Calculated properties

The reaction SiMe2(NMe2)2 → SiMe2(NMe2)* + NMe2* (SiMe2(NMe2)2 = bis(dimethylamino)dimethylsilane) on bare Co(0001) (0.84 nm² cell) was studied in optB88-vdW//r2SCAN+rVV10 (remark: not checked against measurements), where its ΔE$_{rxn}$ (separated reactants → adsorbed products, surface annealed) equals -1.22 eV.
An O atom (bonded to 1 In and 2 Ga; 3.67 Å from the defect) at an O vacancy (charge 0; the missing O was bonded to 1 In and 2 Ga; nearest metals Ga at 1.6 Å, In at 1.6 Å, Ga at 2.7 Å, Ga at 3.0 Å and In at 3.2 Å) in a-In-Ga-O (cation ratio In:Ga = 1:1) was studied in r2SCAN meta-GGA (remark: such values missed their lab check; a learned potential made the glass), where its ¹⁷O QCC (C_Q) equals 5.16 MHz and its electric field gradient asymmetry parameter equals 0.24.
Within transition-state theory on HSE06-D3(BJ)//r2SCAN+rVV10, the reaction Mo(CO)6 → Mo(CO)5* + CO at a full inhibitor layer of (dimethylamino)trimethylsilane (bound by SiMe3(NMe2) + H* → SiC3H9* + C2H7N; 2.7 per nm²) on amorphous Al2O3 with 7.2 OH per nm² (1.11 nm² cell, gas at 10 Pa) (remark: not checked against measurements; from a constrained structure, not a true saddle; one patch of a glass that a learned potential made; the separated products may be too high; the slab has a lower form; with estimated vibrations) is found to have a lg(r$_{net}$ / s⁻¹) per site, competing pathways excluded, T = 150 °C of -20.1, a lg(r$_{net}$ / s⁻¹) per site, competing pathways excluded, T = 250 °C of -16.3 and a lg(r$_{net}$ / s⁻¹) per site, competing pathways excluded, T = 350 °C of -13.7.
a stack of monoclinic HfO2(010) between Mo(110) electrodes (interface 1) was studied in GGA-PBEsol (remark: one small model of the interface; the same calculation in HSE06 failed its lab check on electron barriers), where its p-type Schottky barrier height (Fermi level to oxide VBM) equals 3.10 eV.